compound	symmetry	method	plasma energy [eV]	square root of the mean-square Fermi velocity [×10⁵ m/s]	ρλ [×10⁻¹⁶ Ω m²]	ω_p,min [eV]	largest principal plasma frequency [eV]	resistivity scaling figure of merit ρλ for the best axis [×10⁻¹⁶ Ω m²]
orthorhombic NiPtGe2	Pmn2_1	r²SCAN	4.47	6.32	16.4	4.22	4.67	14.7
SnBiP2	R-3m	r²SCAN	6.80	9.63	11.1	6.59	7.19	9.91
Au2In3Ga9	Immm	r²SCAN	5.88	8.88	13.5	5.49	6.53	11.5
monoclinic ordered NiGe0.75Si0.25	Pm	r²SCAN	5.24	7.11	13.2	4.93	5.41	11.5